Simulation summary

With HSE06, we obtain for a pair made of a gallium vacancy and boron on the gallium site (V_Ga–B_Ga) in wurtzite gallium mononitride [P63mc] (charge 0, spin 3/2, about C1 symmetry, nucleus: N with 3 Ga at 1.92 to 1.93 Å, 3.61 Å from the atom with the most spin) a local p-channel spin population (PAW-sphere projection) of 0.519 electrons. With HSE06 + Boltzmann transport with a constant mean free path, we obtain for Ti3Rh2In3 [P-62m] (after r2SCAN structural relaxation) (remark: not checked against measurements) a transverse orbital magnetoresistance ratio averaged over three axes for field times mean free path of 100 T nm of 2.4 %, a transverse orbital magnetoresistance ratio averaged over three axes for field times mean free path of 1000 T nm of 71 %, a longitudinal Lorentz-force magnetoresistance Δρ/ρ_0 (three-axis mean, B × mean free path = 100 T nm) of 0.81 % and a longitudinal Lorentz-force magnetoresistance Δρ/ρ_0 (three-axis mean, B × mean free path = 1000 T nm) of 14 %. With r²SCAN, we obtain for GaAs (F-43m) with Te on 1.56% of the As sites (3.4×10²⁰ cm⁻³) (periodic array of neutral dopants, at the undoped r2SCAN lattice, no spin-orbit coupling) (remark: not checked against measurements) a height of the Fermi level above the conduction band bottom for rigid-band doping of the pure crystal to the same free-electron density of 0.624 eV and a N(E_F) of the undoped host with rigid bands filled to the same electron concentration of 2.4e+21 per eV per cm³. Calculations on an isolated neutral Mn–Sb atom pair (lowest state found, E(AB) − E(A) − E(B)) with scalar-relativistic r²SCAN (remark: not checked against measurements) yield an interatomic potential energy U(r) at r = 0.7 Å of 625.6 eV, an interatomic potential energy U(r) at r = 0.8 Å of 387.2 eV, an interatomic potential energy U(r) at r = 0.9 Å of 250.9 eV, an interatomic potential energy U(r) at r = 1 Å of 164.6 eV, an interatomic potential energy U(r) at r = 1.1 Å of 107.7 eV and an interatomic potential energy U(r) at r = 1.2 Å of 70.03 eV. Calculations on Ga on Si's site at the C core of the basal 30° Shockley partial in SiC [P63mc] (4H polytype, Burgers vector 1/3⟨1-100⟩, line along ⟨11-20⟩, glide plane (0001), core structure: glide set, with its core atoms paired along the line, one defect per 12.3 Å of line) with dielectric-dependent r²SCAN hybrid on r²SCAN geometries (remark: the same calculation in r2SCAN missed its lab check in Si) yield a dislocation binding energy of the defect with charge -1, positive if attractive of 0.42 eV. Calculations on gaseous YCl2Br (name: bromodichloroyttrium) with binary-encounter-Bethe (BEB) theory on Hartree-Fock orbitals with an ωB97M-V threshold (remark: not checked against measurements; Hartree-Fock's electronic state may differ from DFT's) yield an electron-impact ionization rate constant (Maxwellian EEDF, T_e = 2 eV) of 2.9e-16 m³/s, an electron-impact ionization rate constant (Maxwellian EEDF, T_e = 3 eV) of 2.8e-15 m³/s, an electron-impact ionization rate constant (Maxwellian EEDF, T_e = 5 eV) of 2e-14 m³/s and an electron-impact ionization rate constant (Maxwellian EEDF, T_e = 10 eV) of 1e-13 m³/s. Calculations on an isolated pair of neutral C and O atoms (lowest electronic state found, head-on collision, by centre-of-mass energy) with scalar-relativistic LDA (remark: not checked against measurements) yield a distance of closest approach at 1 eV of 0.809 angstrom, a distance of closest approach at 3 eV of 0.794 angstrom, a distance of closest approach at 10 eV of 0.751 angstrom, a distance of closest approach at 30 eV of 0.673 angstrom, a distance of closest approach at 100 eV of 0.539 angstrom and a distance of closest approach at 300 eV of 0.3803 angstrom. Calculations on CH3I/Mo(110) with RPBE//rev-vdW-DF2 (remark: the same calculation in rev-vdW-DF2 missed its lab check on binding energies) yield a harmonic free energy of adsorption at 10 Pa and 200 °C of 0.54 eV, a harmonic free energy of adsorption at 10 Pa and 300 °C of 0.76 eV and a harmonic free energy of adsorption at 10 Pa and 400 °C of 0.98 eV. Calculations on the gas-phase dissociation InMe(AsH3) → InMe + AsH3 with CCSD(T)//ωB97X-D3(BJ) (remark: not checked against measurements) yield a BDE at 0 K of 0.10 eV. With r²SCAN on r²SCAN+rVV10 geometries, we obtain for intact adsorbed AlCl3 on amorphous Si3N4 with 4.3 NH2 and 4.3 NH per nm² (coverage 0.86 per nm²) (remark: one small patch, and a learned potential made the glass; the surface is metastable, as it has a lower form) an E_vac(with adsorbate) − E_vac(without adsorbate) of 1.59 eV. With B2GP-PLYP-D3(BJ)//ωB97X-D3(BJ), we obtain for the gas-phase dissociative ionization e⁻ + Pt(CO)2(CNMe) → Pt(CO)(CNMe) + CO⁺ + 2 e⁻ (CNMe: methyl isocyanide) (remark: not checked against measurements) an E_th (thermochemical, 0 K) of 14.89 eV. With rev-vdW-DF2//r²SCAN+rVV10, we obtain for the reaction [C5H14NSi]* + SiH2(NEt2)2 → NEt2* + [C5H14NSi]SiH2(NEt2)* (SiH2(NEt2)2 = bis(diethylamino)silane) at a full inhibitor layer of (dimethylamino)trimethylsilane (bound by SiMe3(NMe2) → SiC5H14N* + ½ H2; 1.9 per nm²) on bare Ru(0001) (1.57 nm² cell) (remark: not checked against measurements; from a constrained structure, not a true saddle) a ΔE‡ relative to the separated reactants of 2.96 eV and a barrier height measured from the adsorbed state of 3.43 eV.